Computed values

Compound, Space group, System, Theory, Result
Ca2PdZn7, P-4m2, -, r2SCAN, width of the hyperbolic region 0.00 eV; ⟨ε2^inter⟩ (800–2500 nm) 46
MgIr2Sn, P4/mmm, 193Ir nuclear gamma resonance (NGR) spectrum, r2SCAN, Ir isomer shift δ (vs. Ir metal) -0.90 mm/s
murchisite (Cr5S6), P-31c, -, r2SCAN, unscreened free-carrier plasma energy ħω_p 1.79 eV; lowest principal unscreened plasma frequency 1.69 eV; lowest plasmon frequency 21.61 eV; absorptance averaged over the solar spectrum in the opaque limit 65 %; daylight transmission at 10 nm thickness 52 %; width of the hyperbolic region 0.00 eV
Ta3VRu2, Cmmm, -, r2SCAN, real part of the dielectric constant at a wavelength of 633 nm 0.45; imaginary part of the relative permittivity at 633 nm 34
LaIrCuZn, R3m, 193Ir nuclear gamma resonance (NGR) spectrum, r2SCAN, Ir isomer shift δ (vs. Ir metal) 1.23 mm/s
Rb4KNaBi2, P-6m2, -, r2SCAN+rVV10 shifted to the HSE06 gap, "calculated absorption onset relative to the band gap 0.31 eV; direct absorption onset at α = 10 μm⁻¹ 1.69 eV; direct-transition absorption coefficient α(589 nm) 35 per μm; ideal solar cell efficiency η (thickness L = 0.5 μm, direct absorption) 4.7 %"
C4H6ON2S2, P-1, -, r2SCAN+rVV10, G 3.8 GPa; Young's modulus 10.2 GPa; ν 0.35; theoretical density 1.61 g/cc; incompressibility K 10.7 GPa; universal anisotropic index 8.3
La7Rh5In6Ge3, P-6, -, r2SCAN, EFG tensor eigenvalue Vzz for Ge 9.25 ×10²¹ V/m²; germanium electric field gradient (EFG) asymmetry parameter 0.15; modulus of the germanium nuclear quadrupole coupling e²Qq/h 43.8 MHz; highest NQR transition frequency for Ge 7.29 MHz